Computed values

Within r2SCAN with independent particles and HSE06's gap, where absorption reaches 1 per μm, tetragonal MgGa2SnAs4 (space group I-42m) (gap: HSE06, wavelength: 589, thickness: 500) is found to have an absorption onset (α = 1 μm⁻¹) of 1.30 eV.
Sr2CuIn3 (space group Cm) was studied in r2SCAN, from the Fermi surface, where its mean plasma frequency equals 3.42 eV.
Within r²SCAN, monoclinic Pd5Se4 (space group P2_1/c) is found to have a ρ_calc of 8.32 g/cc, a decomposition energy (negative if stable) of 31 meV/atom, an energy of cohesion of 3.73 eV per atom and a DOS(E_F) of 0.39 per eV per atom.
Within r²SCAN, tetragonal Ga2SiSe (space group I-42d) is found to have a phonon thermal conductivity κ_ph in the direction where it is highest, from the Boltzmann equation with r2SCAN at room temperature of 11.83 W/m-K.
CrSnAsO6 (space group P-31c) was studied in r2SCAN+U, where its largest local moment equals 2.38 μ_B, its magnetization equals 0.00 T and its energetic preference for ferromagnetism over the lowest-lying alternative ordering equals -6 meV per magnetic atom.
Within r2SCAN+U, rhombohedral FeV3(PO4)6 (space group R3) is found to have a K_0 of 63 GPa.
LiNbO2 (space group P63/mmc) was studied in HSE06, where its calculated E_g^dir equals 2.41 eV and its calculated band gap with SOC equals 2.35 eV.
orthorhombic Cr2GeSeO8 (space group Cmmm) was studied in Boltzmann equation in r2SCAN+U (remark: without scattering by spins), where its ratio of maximum to minimum directional lattice thermal conductivity at room temperature from the Boltzmann transport equation with r2SCAN+U equals 1.90, its minimum over directions of the lattice thermal conductivity κ_l at room temperature from Boltzmann transport using r2SCAN with a Hubbard U correction equals 22.60 W/m-K and its average lattice thermal conductivity at room temperature (r2SCAN+U) equals 33.5 W/m-K.
monoclinic Ba2ZnTeO6 (space group C2/m) was studied in r2SCANh, of the electrons alone, at long wavelengths, where its birefringence Δn equals 0.014 and its optical index n equals 1.942.
Mo2AlC MAX phase (space group P63/mmc) was studied in r2SCAN with the coupling to phonons, where its linear specific heat coefficient γ_el (r2SCAN, incl. any SOC correction) equals 5.55 mJ/(mol K²).
Within phonons at Γ and the response to a field (r2SCAN+rVV10), tetragonal Ag2MgGeTe4 (space group I-4) is found to have a low-frequency dielectric constant used as input to AMSET of 11.7 and an effective polar optical phonon energy of 21 meV.
Ca2AlPN4 (space group P21/m) was studied in HSE06, where its atomic volume equals 11.5 A^3/atom.